Computed values

BaMg2Si2O7 (C2/c), +1.5% biaxial strain in the (001) plane | rigid-ion Morse (force field) (remark: without LO-TO splitting) | top zone-centre optical mode 946 cm-1
Lu₂ScAlO₆ (C2/m), -3% uniaxial deformation along [010] | DFT (r2SCAN) (remark: without LO-TO splitting) | top zone-centre optical mode 769 cm-1
PbSiAs₂ (I-42d) | PET-MAD-S 1.6 (machine-learned potential) (remark: without LO-TO splitting) | top zone-centre optical mode 397 cm-1
ZrPd2O6 (P-31m) | vdW-DF (remark: without LO-TO splitting) | top zone-centre optical mode 660 cm-1
UIr₃B₂ (P6/mmm), +1.5% uniaxial deformation along [0001] | DFT-LDA (remark: without LO-TO splitting) | top zone-centre optical mode 665 cm-1
Rb₂InBiCl₆ (R3) | MACE-MPA-0 (machine-learned potential) (remark: without LO-TO splitting) | top zone-centre optical mode 235 cm-1
WMo₂VSe₈ (P3m1) | r2SCAN+D3(BJ) (remark: without LO-TO splitting) | top zone-centre optical mode 363 cm-1
ordered InMo₀.₅W₀.₅N₃ (R3) | PET-OMat-S (machine-learned potential) (remark: without LO-TO splitting) | top zone-centre optical mode 890 cm-1
V₂RhPd (P4/mmm) | HISS (remark: without LO-TO splitting) | top zone-centre optical mode 302 cm-1
CsIBr2 (P63/mmc) | PET-MAD-S 1.6+D3(BJ) (machine-learned potential) (remark: doubtful: it relaxed to a cell whose proportions differ from the given one's by over 8%; without LO-TO splitting) | top zone-centre optical mode 209 cm-1
ordered Ga₀.₈Al₀.₂P₀.₄As₀.₆ (Imm2) | PET-MAD-S 1.6 (machine-learned potential) (remark: without LO-TO splitting) | top zone-centre optical mode 423 cm-1
ZrNiSi₂ (Pmn2₁) | DFT (PBEsol) (remark: without LO-TO splitting) | top zone-centre optical mode 416 cm-1
NbWMoS₆ (P3m1) | rVV10 (remark: without LO-TO splitting) | top zone-centre optical mode 429 cm-1
IrRu₆ (R-3m) | SevenNet-l3i5 (machine-learned potential) (remark: without LO-TO splitting) | top zone-centre optical mode 218 cm-1
AlSiO₃ (P-31m) | DFT (PBEsol) (remark: without LO-TO splitting) | top zone-centre optical mode 906 cm-1
PuPt (Pm-3m) | DFT (r2SCAN) (remark: doubtful; without LO-TO splitting) | top zone-centre optical mode 79 cm-1
CuHgTlTe₃ (Cm) | DFT-LDA (remark: without LO-TO splitting) | top zone-centre optical mode 191 cm-1
Sb₂S₂Se (R-3m) | rev-vdW-DF2 (remark: without LO-TO splitting) | top zone-centre optical mode 269 cm-1
MoRu₂Zn (Fm-3m) | MACE-MPA-0 (machine-learned potential) (remark: without LO-TO splitting) | top zone-centre optical mode 209 cm-1
TaVCo6 (Pmm2) | MACE-MPA-0 (machine-learned potential) (remark: without LO-TO splitting) | top zone-centre optical mode 253 cm-1
SrIrPd (Imma) | DFT (PBEsol) (remark: without LO-TO splitting) | top zone-centre optical mode 216 cm-1
YFeIrSi₂ (I-4m2) | MACE-MPA-0 (machine-learned potential) (remark: without LO-TO splitting) | top zone-centre optical mode 395 cm-1
Hf₃Nb₂N₅ (C2/m) | PET-OMAD-S (machine-learned potential) (remark: without LO-TO splitting) | top zone-centre optical mode 583 cm-1
Ca₃Ag₂In (P4/mmm) | PET-OMat-S (machine-learned potential) (remark: without LO-TO splitting) | top zone-centre optical mode 162 cm-1